DFT results

magnesium telluride (#36)
functional: r2SCAN
B0: 38 GPa

TaPt (#51), (001) facet, 19.9 Å slab
functional: HSE06
work function Φ: 3.82 eV

RbKPb2Sb2 (Cm)
functional: HSEsol+SOC
calculated band gap Eg: 0.28 eV

PdGeS2Se (#12), phosphorus substituting for sulfur (PS) (2-fold site), 1 out of 12
functional: LDA
remark: doubtful: it includes the strain energy of another functional's geometry
ΔE_sub: 1.74 eV

Mo3Al8 (#12)
functional: vdW-DF2
mean density of states in a window of roughly ±0.4 eV centred on EF: 0.196 states/eV per atom

Ir3Ni5Si8 (#8)
functional: r²SCAN+rVV10
mean density of states in a window of roughly ±0.4 eV centred on EF: 0.211 states/eV per atom

fergusonite yttrium niobate, hafnium substituting for yttrium (HfY), 1 out of 8
functional: WC
remark: doubtful: it includes the strain energy of another functional's geometry
ΔE_sub: 1.74 eV

TaIrZn2 (F-43m), Al substituting for Zn (next to 4 Ir and 4 Zn), 1 in 16
functional: r²SCAN+rVV10
ΔE_sub: -0.53 eV

PtPd6Au2 (#12), neutral gold-site vacancy (VAu), 36-atom supercell, referenced to the pure elements
functional: vdW-DF-cx
remark: doubtful: it includes the strain energy of another functional's geometry
formation energy E_f: 1.80 eV

Na2LiRhH6 (#225), (110) facet, 5.1 Å slab
functional: LAK
ionization potential (IP): 5.38 eV

SrAg5In (#119), (100) facet, 10.8 Å slab
functional: PBEsol
remark: doubtful
mean density of states in a window of roughly ±0.2 eV centred on EF: 0.348 states/eV per atom

Ba2HfO4 (#139), lutetium substituting for hafnium (LuHf), 1 out of 5
functional: PBEsol
highest spin moment of any atom: 0.176 Bohr magnetons